compound & system & method & remark & result \\
\hline
SiCl3N(CH3)2 on a ScSi(010) surface terminated by both Sc and Si atoms (indexed with c < a < b) & - & optB88-vdW//rev-vdW-DF2 & the same calculation in rev-vdW-DF2 missed its lab check on binding energies; some starts fell apart, so it may be short-lived & ΔG_ads (harmonic approximation, 200 °C, 10 Pa) 0.16 eV; ΔG_ads (harmonic approximation, 300 °C, 10 Pa) 0.43 eV; ΔG_ads (harmonic approximation, 400 °C, 10 Pa) 0.69 eV \\
r-TiO2 (rutile phase) & (110) film at -0.5% biaxial strain, space group Cmmm, the ideal rutile cell's axes a ≤ b, single domain at 0 K and fixed strain & DFT (LDA) & the same calculation in r2SCAN+rVV10 missed its lab check; undoped rutile TiO2 comes out much too soft & out-of-plane εr between E = −1 and +1 MV/cm 178; electric-field-induced polarisation normal to the film plane at 1 MV/cm 15.71 μC/cm²; out-of-plane energy storage density at 1 MV/cm 6.81 J/cm³ \\